DFT results

Compound	Space group	Case	Functional	Remark	Result
As2BaMg2O8	R-3	-	PBEsol	-	minimum optical phonon frequency ω_min at the Γ point (imaginary modes negative) 72.07 cm⁻¹; mean electronic dielectric constant ε∞ 3.245; lattice thermal conductivity at room temperature, averaged over x, y and z 2.472 W/(m·K); κL perpendicular to c at room temperature 3.088 W/(m·K); κL along the c axis at room temperature 1.240 W/(m·K); mean κ_lat of the monoisotopic crystal at room temperature 2.488 W/(m·K)
MoNb2O8	P1	-	r²SCAN	-	minimum optical phonon frequency ω_min at the Γ point (imaginary modes negative) 60.89 cm⁻¹; mean electronic dielectric constant ε∞ 4.872; zero-frequency electronic refractive index (directional average) 2.207
N2SiZn	R-3m	-	HSE06	-	minimum optical phonon frequency ω_min at the Γ point (imaginary modes negative) 114.5 cm⁻¹
CuMoO4-III	-	-4.5% biaxial strain in the (010) plane	PBEsol	not the ground state; doubtful	minimum optical phonon frequency ω_min at the Γ point (imaginary modes negative) 117.5 cm⁻¹
Co2Fe3Ni	Cmmm	-	EAM (force field)	doubtful: it relaxed to a cell whose proportions differ from the given one's by over 8%	minimum optical phonon frequency ω_min at the Γ point (imaginary modes negative) 62.56 cm⁻¹
As2B4InP3	R3m	at 1.5 GPa	PBEsol	-	minimum optical phonon frequency ω_min at the Γ point (imaginary modes negative) 26.04 cm⁻¹
Ag5Pd	Cmmm	+1.6% biaxial strain in the (100) plane	PET-MAD-S 1.6 (machine-learned potential)	-	minimum optical phonon frequency ω_min at the Γ point (imaginary modes negative) 79.77 cm⁻¹
BaCaO8Sn3	Cm	-	MACE-MPA-0+D3(BJ) (machine-learned potential)	-	minimum optical phonon frequency ω_min at the Γ point (imaginary modes negative) 95.45 cm⁻¹
CuPt4	I4/m	+1.6% biaxial strain in the (001) plane	PET-MAD-S 1.6 (machine-learned potential)	-	minimum optical phonon frequency ω_min at the Γ point (imaginary modes negative) 87.17 cm⁻¹
HfTe4Ti	P2/m	at 4.5 GPa	rVV10	-	minimum optical phonon frequency ω_min at the Γ point (imaginary modes negative) 78.03 cm⁻¹
RbAu3Si	R3m	-	N12	-	minimum optical phonon frequency ω_min at the Γ point (imaginary modes negative) 35.85 cm⁻¹
RbKNaAs	F-43m	-	PBEsol	-	minimum optical phonon frequency ω_min at the Γ point (imaginary modes negative) 71.33 cm⁻¹; birefringence (ne − no) 0.000
BrIIn2	P-1	-	LDA	-	minimum optical phonon frequency ω_min at the Γ point (imaginary modes negative) 17.88 cm⁻¹
HfMoS8Sn2	C2/m	+1.5% biaxial strain in the (010) plane	r²SCAN	-	minimum optical phonon frequency ω_min at the Γ point (imaginary modes negative) -96.93 cm⁻¹
Au2CrO2	P-3m1	+1% biaxial strain in the (0001) plane, other dimensions held	PBEsol	-	minimum optical phonon frequency ω_min at the Γ point (imaginary modes negative) 25.82 cm⁻¹
TiAgGa2	P4/mmm	-	HSE06	-	minimum optical phonon frequency ω_min at the Γ point (imaginary modes negative) 106.8 cm⁻¹